Simulation summary

ωB97M-V//ωB97X-D3(BJ) run on gaseous RhCp(CO)(thf), name: carbonyl(cyclopentadienyl)(tetrahydrofuran)rhodium finished: Rh 4d contribution to the orbital occupied by the extra electron in the fragmented anion = 46 %, C 2p contribution to the orbital occupied by the extra electron in the fragmented anion = 28 %, Rh 5s contribution to the orbital occupied by the extra electron in the fragmented anion = 17 %, rms radius of the added electron's orbital after fragmentation of the anion = 1.9 Å